Crystal; Symmetry; System; Functional; Remark; Result
Al1 F9 Sc2; #164; -2.4% (0001) biaxial strain, out-of-plane dimension fixed; PBEsol; -; "energy relative to the unstrained cell 12.55 meV/atom; mean in-plane stress, positive in tension -6.018 GPa"
beta1-Cu3Al; -; uniaxial strain ε = -1.5% along [111]; PET-OMat-S (machine-learned potential); -; "energy relative to the unstrained cell 2.307 meV/atom; uniaxial stress, positive in tension -4.050 GPa"
Ag1 O4 P1 Zn1; #82; +1.6% (001) biaxial strain, out-of-plane dimension fixed; r²SCAN; -; "energy relative to the unstrained cell 3.836 meV/atom; mean in-plane stress, positive in tension 2.624 GPa"
As2 In5 P2 Sb1; #8; uniaxial strain ε = +1.6% along [100]; r²SCAN; -; "energy relative to the unstrained cell 2.071 meV/atom; uniaxial stress, positive in tension 1.451 GPa"
ordered Sn0.25Ge0.125Si0.625; #111; uniaxial ε_[110] = +4.5%, ε_⊥ = 0; r²SCAN; -; "energy relative to the unstrained cell 20.67 meV/atom; uniaxial stress, positive in tension 5.957 GPa"
Hf3 Si2; #127; (001)-plane biaxial strain: -1%; PET-OMat-S (machine-learned potential); -; "energy relative to the unstrained cell 3.221 meV/atom; mean in-plane stress, positive in tension -2.894 GPa"
Ba3 O1 S2; #164; uniaxial ε_[1-100] = +2.4%, ε_⊥ = 0; LDA; -; "energy relative to the unstrained cell 3.482 meV/atom; uniaxial stress, positive in tension 1.820 GPa"
4H-Ge; P63/mmc; -2.4% uniaxial strain along [11-20], other dimensions held; PET-OMat-S (machine-learned potential); -; "energy relative to the unstrained cell 5.334 meV/atom; uniaxial stress, positive in tension -3.014 GPa"
Co2 Nb1 Si2; #139; (100)-plane biaxial strain: +2.4%; SevenNet-l3i5 (machine-learned potential); -; "energy relative to the unstrained cell 7.833 meV/atom; mean in-plane stress, positive in tension 4.010 GPa"
scheelite-type ScVO4; I41/a; +0.75% biaxial strain in the (001) plane; r²SCAN; -; "energy relative to the unstrained cell 1.267 meV/atom; mean in-plane stress, positive in tension 2.559 GPa"
Cu2 Ga1 In1 Se2 Te2; #5; (001)-plane biaxial strain: -3%; PBEsol; -; "energy relative to the unstrained cell 15.19 meV/atom; mean in-plane stress, positive in tension -3.217 GPa"
MgZnO2; P-6m2; +3% biaxial strain in the (10-10) plane; PBEsol; -; "energy relative to the unstrained cell 9.149 meV/atom; mean in-plane stress, positive in tension 4.606 GPa"
Cd1 Se1 Te4 Zn4; #160; (10-10)-plane biaxial strain: -2.4%; r2SCAN+D4; -; "energy relative to the unstrained cell 9.601 meV/atom; mean in-plane stress, positive in tension -2.296 GPa"
antiperovskite Ca3SnO; -; uniaxial strain ε = -3% along [111]; CHGNet 0.3.0 (machine-learned potential); -; "energy relative to the unstrained cell 3.647 meV/atom; uniaxial stress, positive in tension -1.795 GPa"
ordered Mg0.75Hg0.25S; #215; (110)-plane biaxial strain: +1%; PBEsol+D4; -; "energy relative to the unstrained cell 1.266 meV/atom; mean in-plane stress, positive in tension 0.895 GPa"
S3 Si1 Tl1; #162; (0001)-plane biaxial strain: +1.5%; r2SCAN+D4; -; "energy relative to the unstrained cell 3.951 meV/atom; mean in-plane stress, positive in tension 1.870 GPa"
ZnPbF6; R-3; +3% uniaxial strain along [1-100]; SOGGA; -; "energy relative to the unstrained cell 0.154 meV/atom; uniaxial stress, positive in tension 0.745 GPa"
H1 N1 Ti1; #216; under +1.5% shear between [001] and [110]; TPSS; -; "energy relative to the unstrained cell -0.049 meV/atom; shear stress -0.076 GPa"
B4 MgSe; -; +1.5% (11-20) biaxial strain, out-of-plane dimension fixed; r2SCAN+rVV10; -; "energy relative to the unstrained cell 4.019 meV/atom; mean in-plane stress, positive in tension 1.605 GPa"
Si2CN4; Aea2; -1% biaxial strain in the (001) plane; SevenNet-0+D3(BJ) (machine-learned potential); -; "energy relative to the unstrained cell 2.642 meV/atom; mean in-plane stress, positive in tension -2.980 GPa"
La1 O4 Sr1; #8; (100)-plane biaxial strain: +1.5%; PBEsol; -; "energy relative to the unstrained cell 1.852 meV/atom; mean in-plane stress, positive in tension 1.195 GPa"
zinc-blende AlP; -; under +3% shear between [110] and [001]; GFN1-xTB (tight binding); -; "energy relative to the unstrained cell 2.924 meV/atom; shear stress 1.467 GPa"
Cd2 Hg1 Mg1 S4; #121; (001)-plane biaxial strain: -0.5%; PET-OMat-S (machine-learned potential); -; "energy relative to the unstrained cell 0.196 meV/atom; mean in-plane stress, positive in tension -0.247 GPa"
cubic double perovskite Sr2AlNbO6; -; (110)-plane biaxial strain: -1%; LDA; -; "energy relative to the unstrained cell 3.187 meV/atom; mean in-plane stress, positive in tension -4.186 GPa"
Na2 O6 Te1 Ti1; #146; (0001)-plane biaxial strain: -2.4%; PBEsol; -; "energy relative to the unstrained cell 12.99 meV/atom; mean in-plane stress, positive in tension -7.087 GPa"
FeV; Pm-3m; -2% biaxial strain in the (001) plane; PBEsol; doubtful; energy relative to the unstrained cell 5.905 meV/atom
Al2 In1 N4 Sc1; #115; +2.4% (100) biaxial strain, out-of-plane dimension fixed; r²SCAN; -; "energy relative to the unstrained cell 17.64 meV/atom; mean in-plane stress, positive in tension 9.145 GPa"
Hg1 K2 Se4 Si1; #121; uniaxial ε_[001] = +2.4%, ε_⊥ = 0; r²SCAN; -; "energy relative to the unstrained cell 3.738 meV/atom; uniaxial stress, positive in tension 1.791 GPa"
cubic Cs2NaAlF6; -; (001)-plane biaxial strain: +2%; PBEsol; -; "energy relative to the unstrained cell 1.735 meV/atom; mean in-plane stress, positive in tension 0.866 GPa"
CaGe2O5; P-1; +1% biaxial strain in the (100) plane; rigid-ion Morse (force field); doubtful; "energy relative to the unstrained cell 2.136 meV/atom; mean in-plane stress, positive in tension 2.862 GPa"
Cd1 Mg1 O4 Zn2; #65; under +0.75% shear between [010] and [001]; PBEsol; -; "energy relative to the unstrained cell 0.044 meV/atom; shear stress 0.164 GPa"
I1 Li1; #164; uniaxial strain ε = +1% along [1-100]; rVV10; -; "energy relative to the unstrained cell 0.106 meV/atom; uniaxial stress, positive in tension 0.107 GPa"